| formula | space group | system | method | remark | result |
|---|---|---|---|---|---|
| Hf2InC MAX phase | P63/mmc | - | optB88-vdW | - | average DOS within approximately ±0.2 eV of the Fermi level 0.248 states/eV per atom |
| ZrHf3Si4 | Pmm2 | - | PBE | - | average DOS within approximately ±0.2 eV of the Fermi level 0.418 states/eV per atom |
| beta-tin Si | I41/amd | +1.5% uniaxial strain along [110] | PBE | - | average DOS within approximately ±0.2 eV of the Fermi level 0.350 states/eV per atom; average electron speed at the Fermi level 12.75 10⁵ m/s; strain energy Es 2.196 meV atom⁻¹; tension-positive uniaxial stress 2.643 GPa |
| Ti2TaCu3 | P3m1 | - | LDA | - | average DOS within approximately ±0.2 eV of the Fermi level 1.056 states/eV per atom |
| CuFeCl4 | Cmmm | - | PBE | - | average DOS within approximately ±0.2 eV of the Fermi level 0.701 states/eV per atom; spin polarization around the Fermi energy -6.59 %; largest local magnetic moment (spin contribution) 3.625 Bohr magnetons |
| HfTiIr2Si4 | Pm | at 1.5 GPa | PBEsol | - | average DOS within approximately ±0.2 eV of the Fermi level 0.546 states/eV per atom |
| SbBP2 | P3m1 | - | PBE | - | average DOS within approximately ±0.2 eV of the Fermi level 0.289 states/eV per atom; average electron speed at the Fermi level 3.703 10⁵ m/s; single-crystal elastic constant C11 140.6 GPa; single-crystal elastic constant C12 10.16 GPa; single-crystal elastic constant C13 -3.56 GPa; single-crystal elastic constant C33 13.81 GPa |
| W3Mo | P2/m | - | PBE | - | average DOS within approximately ±0.2 eV of the Fermi level 0.490 states/eV per atom |
| RuMnO4 | Cmmm | - | rVV10 | doubtful | average DOS within approximately ±0.2 eV of the Fermi level 0.500 states/eV per atom; spin polarization around the Fermi energy 25.35 %; largest local magnetic moment (spin contribution) 2.492 Bohr magnetons |
| PbBi | C2/m | +1% uniaxial strain along [100] | PBE | - | average DOS within approximately ±0.2 eV of the Fermi level 0.545 states/eV per atom; strain energy Es 0.091 meV atom⁻¹; tension-positive uniaxial stress 0.092 GPa |
| Pb2Ti2P3Cl3 | P-6m2 | - | r²SCAN+SOC | - | average DOS within approximately ±0.2 eV of the Fermi level 0.456 states/eV per atom |
| rock-salt TaC | - | -3% uniaxial strain along [111], other dimensions held | PBE | - | average DOS within approximately ±0.2 eV of the Fermi level 0.308 states/eV per atom; average electron speed at the Fermi level 9.581 10⁵ m/s; strain energy Es 17.82 meV atom⁻¹; tension-positive uniaxial stress -17.39 GPa |